{"formula": "Sc4FeGa3", "sg": "P4/mmm", "xc": "MACE-MPA-0 (machine-learned potential)", "cell volume per atom [Å³/atom]": 18.0}
{"formula": "F1 N1 Sr2", "case": "slab cut parallel to the (001) plane, roughly 13 Å in thickness, outermost F sites occupied by Cl", "xc": "DFT-HSE06", "conduction band minimum below the vacuum level [eV]": 1.44}
{"formula": "Au3 Nb13", "sg": "Pmmm, orthorhombic", "case": "neutral antisite gold on the niobium sublattice (Au_Nb) (site 3 of 6), supercell of 32 atoms, under niobium-rich conditions", "xc": "PET-OMat-S (machine-learned potential)", "energy of formation [eV]": 0.56}
{"formula": "As2 Se3", "sg": "C2/m, monoclinic", "case": "titanium-on-arsenic substitution (Ti_As) (6-fold site), dopant: Ti, 4.17%", "xc": "DFT-r2SCAN", "calculated largest spacing between adjacent energy levels near the Fermi level [eV]": 0.688, "lab value": "undoped As2 Se3 (amorphous): optical gap 1.8 eV (bulk glass)"}
{"formula": "Bi1 Cd4 P2 Rb1", "sg": "C2/m, monoclinic", "xc": "DFT-PBEsol", "cell volume per atom [Å³/atom]": 27.4}
{"formula": "Ba2 F2 Fe2 O1 S2", "sg": "I4/mmm, tetragonal", "case": "neutral missing sulfur atom (v_S), 36-site supercell", "xc": "DFT-r2SCAN", "avg. 1NN radial relaxation around the defect (+ outward, − inward) [Å]": 0.194, "maximum host-atom displacement [Å]": 0.296}
{"formula": "B1 Li1 Mg1 N2", "sg": "I-4m2, tetragonal", "case": "neutral missing magnesium atom (v_Mg), 45-site supercell", "xc": "DFT-r2SCAN", "cell spin magnetic moment [Bohr magnetons]": 2, "largest single-site spin moment (m_max) [Bohr magnetons]": 0.152}
{"formula": "Mo3 Nb1 S4 Se4", "sg": "Pmm2, orthorhombic", "xc": "r2SCAN+D3(BJ)", "average DOS within approximately ±0.4 eV of the Fermi level [states/eV per atom]": 0.321}
{"formula": "Cd5 S2 Se3(1 0 0) surface", "sg": "C2, monoclinic", "case": "18.9 Å thin film", "xc": "DFT-HSE06", "specific surface energy [J/m^2]": 0.68}
{"formula": "C2 N1 Zr6(1 0 1) surface", "sg": "P4_2/mnm, tetragonal", "case": "9.5 Å thin film", "xc": "DFT-r2SCAN", "work function φ [eV]": 3.16}
{"formula": "YBr3", "case": "neutral Y vacancy in a sheet, 32-atom cell, Br-rich", "xc": "DFT (LDA)", "remark": "doubtful: it includes the strain energy of another functional's geometry", "energy of formation [eV]": 1.36}
{"formula": "O3 Si1 V1", "sg": "C2/c, monoclinic", "xc": "r2SCAN+D3(BJ)-ATM", "remark": "not the ground state", "largest single-site spin moment (m_max) [Bohr magnetons]": 2.434}